Simulation summary

## NiSi(010) (clean surface, Pnma indexing, b = shortest axis), Ga atom (in Cl2Ga; bonded to 2 Cl, and to 2 Si of the surface) of reacted GaCl3 (split into Cl2Ga (on Ni and Si) and Cl (on Si)), coverage 0.89 per nm²
r²SCAN ΔSCF on r²SCAN+rVV10 geometries results
remark: its lab check passed, but had no case like this; the thin slab distorts; the surface is metastable, as it has a lower form; its calibration, in a metal, may not carry over; other products may be lower
core-level Ga 2p3/2 binding energy (from the Fermi level, calibrated to one measured line): 1116.45 eV

## clean GaN(10-10), surface Ga atom (bonded to 3 N, and to In of the adsorbate; 0.1 Å above the adsorbate-free surface's top heavy atom) beside reacted InMe3 (split into CH3In (on Ga and N), CH3 (on N) and CH3 (on Ga)), coverage 1.01 per nm²
HSE06 ΔSCF on r²SCAN+rVV10 geometries results
remark: its lab check passed, but had no case like this; its calibration, in a metal, may not carry over; other products may be lower
core-level Ga 2p3/2 binding energy (from the vacuum level of the adsorbate-free surface, calibrated to one measured line): 1121.77 eV

## gaseous gallium monochloride (GaCl), Ga atom (bonded to Cl), isolated molecule
PBEsol ΔSCF on r²SCAN+rVV10 geometries results
remark: its lab check passed, but lacked some of these elements; its calibration, in a metal, may not carry over
core-level Ga 2p3/2 binding energy (from the vacuum level, calibrated to one measured line): 1125.31 eV

## amorphous InGaZnO4 with a surface OH density of 6.9 nm⁻², surface Ga atom (bonded to 4 O; 1.6 Å below the adsorbate-free surface's top heavy atom) beside the adsorbed product of the step O-H* + O-GaMe2* → (O)2GaMe* + CH4 (earlier: GaMe3 binds at O-H and loses Me as CH4), coverage 0.86 per nm²
PBEsol ΔSCF on r²SCAN+rVV10 geometries results
remark: its lab check passed, but had no case like this; one small patch, and a learned potential made the glass; the surface is metastable, as it has a lower form; its calibration, in a metal, may not carry over; the product may have lower forms
core-level Ga 2p3/2 binding energy (from the vacuum level of the adsorbate-free surface, calibrated to one measured line): 1121.77 eV

## β-Si3N4 (0001) with surface densities of 6.0 nm⁻² for NH2 and 6.0 nm⁻² for NH, Ga atom (in CH5GaN; bonded to N and C, and to 2 N of the surface) of the adsorbed product of the step N-GaMe2* + NH3 → N-GaMe(NH2)* + CH4 (earlier: GaMe3 binds at N-H and loses Me as CH4), coverage 0.67 per nm²
PBEsol ΔSCF on r²SCAN+rVV10 geometries results
remark: its lab check passed, but had no case like this; its calibration, in a metal, may not carry over; the product may have lower forms
core-level Ga 2p3/2 binding energy (from the vacuum level of the adsorbate-free surface, calibrated to one measured line): 1120.60 eV

## fluorinated β-Ga2O3(010), with 2.9 terminal F and 8.7 bridging F per nm²
PBEsol ΔSCF on r²SCAN+rVV10 geometries results
remark: its lab check passed, but had no case like this; the surface is metastable, as it has a lower form; its calibration, in a metal, may not carry over
core-level Ga 2p3/2 binding energy (interior line, about 5 Å deep, from the vacuum level, calibrated to one measured line): 1124.34 eV

## Ru(0001)-(2×2) with 0.25 ML of O in hcp sites, Ga atom (in ClGa; bonded to Cl, and to 3 Ru of the surface) of reacted GaCl3 (split into ClGa (on Ru) and 2 × Cl (on Ru)), coverage 0.99 per nm²
RPBE ΔSCF on r²SCAN+rVV10 geometries results
remark: its lab check passed, but had no case like this; its calibration, in a metal, may not carry over; other products may be lower
core-level Ga 2p3/2 binding energy (from the Fermi level, calibrated to one measured line): 1116.70 eV

## amorphous SiO2 with a surface OH density of 4.1 nm⁻², Ga atom (in a molecule with no bond to the surface; bonded to 3 C) of intact adsorbed GaEt3, coverage 0.69 per nm²
PBEsol ΔSCF on r²SCAN+rVV10 geometries results
remark: its lab check passed, but had no case like this; one small patch, and a learned potential made the glass; the surface is metastable, as it has a lower form; its calibration, in a metal, may not carry over
core-level Ga 2p3/2 binding energy (from the vacuum level of the adsorbate-free surface, calibrated to one measured line): 1121.18 eV

## GaAs(110) with 1 ML of OH on Ga and 1 ML of H on As (1 ML = one per top-layer atom of that element)
PBEsol ΔSCF on r²SCAN+rVV10 geometries results
remark: its lab check passed, but had no case like this; the surface is metastable, as it has a lower form; its calibration, in a metal, may not carry over
core-level Ga 2p3/2 binding energy (interior line, about 5 Å deep, from the vacuum level, calibrated to one measured line): 1121.65 eV
core-level As 3d5/2 binding energy (interior line, about 5 Å deep, from the vacuum level, calibrated to one measured line): 45.85 eV

## clean C54-TiSi2(001), Ga atom (in C2H6Ga; bonded to 2 C, and to 2 Si and 2 Ti of the surface) of reacted GaMe3 (split into C2H6Ga (on Si and Ti) and CH3 (on Si and Ti)), coverage 0.64 per nm²
RPBE ΔSCF on r²SCAN+rVV10 geometries results
remark: its lab check passed, but had no case like this; the thin slab distorts; the surface is metastable, as it has a lower form; its calibration, in a metal, may not carry over; other products may be lower
core-level Ga 2p3/2 binding energy (from the Fermi level, calibrated to one measured line): 1116.65 eV

## bare NiAl(110), Ga atom (bonded to 3 C, and to Ni and 2 Al of the surface) of intact adsorbed GaEt3, coverage 1.08 per nm²
RPBE ΔSCF on r²SCAN+rVV10 geometries results
remark: its lab check passed, but had no case like this; its calibration, in a metal, may not carry over; at best metastable, as a reacted form is lower
core-level Ga 2p3/2 binding energy (from the Fermi level, calibrated to one measured line): 1115.98 eV

## gaseous tris(diethylamido)gallium (Ga(NEt2)3), Ga atom (bonded to 3 N), isolated molecule
RPBE ΔSCF on r²SCAN+rVV10 geometries results
remark: its lab check passed, but lacked some of these elements; its calibration, in a metal, may not carry over
core-level Ga 2p3/2 binding energy (from the vacuum level, calibrated to one measured line): 1122.26 eV